{"compound": "BH2N(CH3)2 on Mo(321)", "method": "rev-vdW-DF2", "minimum adsorbate–surface B–Mo distance [angstrom]": 2.32, "minimum adsorbate–surface H–Mo distance [angstrom]": 1.96, "minimum adsorbate–surface N–Mo distance [angstrom]": 2.26, "longest B-H bond length in the adsorbate [angstrom]": 1.29, "adsorbate B–N bond length [angstrom]": 1.51, "longest N-C bond length in the adsorbate [angstrom]": 1.48}